VMoTe4 [Cm] by r2SCAN+rVV10 -> magnetic moment 0.00 μB per atom
pseudobrookite cobalt dititanate by r2SCAN+U -> magnetic moment 0.00 μB per atom
Ti2W intermetallic [No. 164] by r²SCAN -> magnetic moment 0.00 μB per atom
NiP2TeO9 [No. 62] by r2SCAN+U -> magnetic moment 0.00 μB per atom
SrCa7Mn7TiO21 [No. 1] by r2SCAN+U -> magnetic moment 0.51 μB per atom
V8CrAl2 intermetallic [No. 12] by r²SCAN -> magnetic moment 0.00 μB per atom
Ti6Sn2O [P-3m1] by r²SCAN -> magnetic moment 0.00 μB per atom
Co3O2F4 [P-1] by r2SCAN+U -> magnetic moment 0.11 μB per atom
FeIrPd intermetallic [No. 129] by r²SCAN -> magnetic moment 0.00 μB per atom
VSi2O6 [No. 61] by r2SCAN+U -> magnetic moment 0.11 μB per atom
Sc4MgCu [P4/mmm] by r²SCAN -> magnetic moment 0.42 μB per atom
HgNp(PO4)2 [No. 12] by r2SCAN+U -> magnetic moment 0.25 μB per atom